Simulation summary

With DFT (PBEsol), we obtain for perovskite-type SrTiO$_{3}$ in which calcium replaces 4 of the strontium atoms in 8 formula units (one quasi-random cell, (001) film clamped to the lattice of LaNiO3, space group Pm, pseudocubic axes a ≤ b) (remark: not checked against measurements; the perovskite cell's tilts and polarity may come from its cation order; for one orientation of the dopants; omits the quantum motion that keeps real SrTiO3 non-polar; includes local shifts around the defects) a mean Ti polar displacement ⟨u$_{a}$⟩ of 0.000 angstrom, an average polar shift of Ti in the b direction of 0.009 angstrom and a c component of the average Ti polar displacement of 0.143 angstrom. With r2SCAN+rVV10, we obtain for a rutile TiO$_{2}$ supercell (8 formula units) containing 1 oxygen vacancy and 2 Y substituting for Ti (most stable of the arrangements considered, (110) epilayer, +2% equibiaxial strain, symmetry Imm2, ideal rutile lattice directions, a no longer than b) (remark: not checked against measurements; for one orientation of the dopants; undoped rutile TiO2 comes out much too soft; includes local shifts around the defects) a mean Ti polar displacement ⟨u$_{a}$⟩ of 0.075 angstrom, an average polar shift of Ti in the b direction of 0.075 angstrom, a c component of the average Ti polar displacement of 0.000 angstrom and an ionic polarization calculated from formal charges of 10.0 μC/cm². Calculations on a (111)-oriented SrTiO$_{3}$/BaTiO$_{3}$ perovskite superlattice (2 and 2 cation planes in turn, stress-free, space group Cm, pseudocubic axes a ≤ b ≤ c) with DFT (PBEsol) (remark: not checked against measurements; omits the quantum motion that keeps real SrTiO3 non-polar) yield a mean Ti polar displacement ⟨u$_{a}$⟩ of 0.073 angstrom, an average polar shift of Ti in the b direction of 0.075 angstrom and a c component of the average Ti polar displacement of 0.085 angstrom. With DFT (PBEsol), we obtain for an anatase TiO$_{2}$ supercell of 8 formula units with 1 Pb and 2 Ta substituting for Ti (lowest-energy configuration found, zero stress, space group P2, axes of the ideal anatase cell with a ≤ b) (remark: not checked against measurements; functionals disagree on how polar it is; includes local shifts around the defects) a mean Ti polar displacement ⟨u$_{a}$⟩ of 0.010 angstrom, an average polar shift of Ti in the b direction of 0.010 angstrom, a c component of the average Ti polar displacement of 0.000 angstrom and an ionic polarization calculated from formal charges of 4.8 μC/cm². With DFT-LDA, we obtain for perovskite-phase SrTiO$_{3}$ with 1 strontium substituted for titanium and 1 oxygen vacancy for every 8 formula units (most stable configuration found, fully relaxed, P1 symmetry, pseudocubic a ≤ b ≤ c) (remark: not checked against measurements; omits the quantum motion that keeps real SrTiO3 non-polar; includes local shifts around the defects) a mean Ti polar displacement ⟨u$_{a}$⟩ of 0.125 angstrom, an average polar shift of Ti in the b direction of 0.076 angstrom and a c component of the average Ti polar displacement of 0.069 angstrom. Calculations on Al-substituted perovskite SrTiO$_{3}$ (1 Al_Ti + 1 H_i per 8 f.u.) (most stable configuration found, fully relaxed, P1 symmetry, pseudocubic a ≤ b ≤ c) with DFT-LDA (remark: not checked against measurements; omits the quantum motion that keeps real SrTiO3 non-polar; includes local shifts around the defects) yield a mean Ti polar displacement ⟨u$_{a}$⟩ of 0.010 angstrom, an average polar shift of Ti in the b direction of 0.056 angstrom and a c component of the average Ti polar displacement of 0.000 angstrom. Calculations on the perovskite phase of SrTiO$_{3}$ ((110) film clamped to the lattice of SrRuO3, space group Cc, pseudocubic axes a ≤ b) with r2SCAN+rVV10 (remark: not checked against measurements; functionals disagree on how polar it is; its symmetry isn't settled; omits the quantum motion that keeps real SrTiO3 non-polar) yield a mean Ti polar displacement ⟨u$_{a}$⟩ of 0.033 angstrom, an average polar shift of Ti in the b direction of 0.033 angstrom and a c component of the average Ti polar displacement of 0.057 angstrom. Calculations on an anatase TiO$_{2}$ supercell of 16 formula units with 1 Al and 1 Sb substituting for Ti (most stable configuration found, fully relaxed cell, orthorhombic Pmm2, parent anatase axes with a ≤ b) with r2SCAN+rVV10 (remark: not checked against measurements; includes local shifts around the defects) yield a mean Ti polar displacement ⟨u$_{a}$⟩ of 0.000 angstrom, an average polar shift of Ti in the b direction of 0.000 angstrom, a c component of the average Ti polar displacement of 0.006 angstrom and an ionic polarization calculated from formal charges of 0.6 μC/cm².